Computed values

Calculations on Dy3Ni6Ga2 [Im-3m] with r²SCAN+rVV10 yield a crystal density of 9.63 g/cm3, an energy relative to the most stable decomposition products of -15 meV per atom and a density of states at the Fermi level of 0.66 per eV per atom.
With r²SCAN+U, we obtain for Ba3FeTa2O9 [#164] a crystal density of 7.77 g/cm3 and an energy relative to the most stable decomposition products of -30 meV per atom.
Experimentally, Sr2Bi2O5 (phase not stated) has a density of 6.628 g/cm³ (from XRD lattice parameters). Calculations on Sr2Bi2O5 [#11] with r²SCAN yield a crystal density of 6.55 g/cm3, an energy relative to the most stable decomposition products of -26 meV per atom and a cohesive energy of 4.61 eV/atom.
Calculations on iron rhodium [#166] with r²SCAN yield a crystal density of 10.08 g/cm3, an energy relative to the most stable decomposition products of 154 meV per atom, a cohesive energy of 5.13 eV/atom and a density of states at the Fermi level of 0.80 per eV per atom.
With r²SCAN, we obtain for orthorhombic LaTiO3 [Pnma] a crystal density of 6.27 g/cm3, an energy relative to the most stable decomposition products of -18 meV per atom, a cohesive energy of 6.95 eV/atom and a density of states at the Fermi level of 0.09 per eV per atom.
With r²SCAN+U+rVV10, we obtain for Ti3GeO8 [#21] a crystal density of 4.27 g/cm3 and an energy relative to the most stable decomposition products of 40 meV per atom.
Calculations on Ti4NbIn3 [#139] with r²SCAN yield a crystal density of 7.05 g/cm3, an energy relative to the most stable decomposition products of 6 meV per atom and a density of states at the Fermi level of 0.48 per eV per atom.
As measured, SnO (P4/nmm) has a density of 6.4 g/cm³ (tetragonal, PbO (red) type, X-ray) and a cohesive energy of 837.1 kJ/mol, or 4.338 eV per atom (enthalpy of atomisation at 298.15 K). With r²SCAN+rVV10, we obtain for alpha-SnO [P4/nmm] a crystal density of 6.52 g/cm3, a cohesive energy of 4.58 eV/atom and a density of states at the Fermi level of 0.02 per eV per atom.
With r²SCAN, we obtain for MgIn2SnN4 [#121] a crystal density of 6.02 g/cm3, an energy relative to the most stable decomposition products of 19 meV per atom and a cohesive energy of 3.90 eV/atom.
With rev-vdW-DF2, we obtain for Bi3AsTe3S3 [R3m] a crystal density of 6.85 g/cm3 and an energy relative to the most stable decomposition products of 24 meV per atom.
With r²SCAN, we obtain for MnGaSn [#139] a crystal density of 7.13 g/cm3, an energy relative to the most stable decomposition products of 77 meV per atom, a cohesive energy of 3.19 eV/atom and a density of states at the Fermi level of 0.45 per eV per atom.
Calculations on Pd6Au3In [#11] with r²SCAN yield a crystal density of 13.83 g/cm3, an energy relative to the most stable decomposition products of 24 meV per atom, a cohesive energy of 3.97 eV/atom and a density of states at the Fermi level of 0.50 per eV per atom.
With r²SCAN, we obtain for SrBON [#14] a crystal density of 4.17 g/cm3, an energy relative to the most stable decomposition products of 0 meV per atom and a cohesive energy of 6.08 eV/atom.
With r²SCAN+U, we obtain for SrV3O7 [#59] a crystal density of 3.92 g/cm3 and an energy relative to the most stable decomposition products of 10 meV per atom.
With r²SCAN, we obtain for ErOsGa3 [#221] a crystal density of 11.02 g/cm3, an energy relative to the most stable decomposition products of -1 meV per atom and a density of states at the Fermi level of 0.34 per eV per atom.
With r²SCAN+U, we obtain for Y3AlO [#221] a crystal density of 4.89 g/cm3, an energy relative to the most stable decomposition products of 12 meV per atom and a density of states at the Fermi level of 0.57 per eV per atom.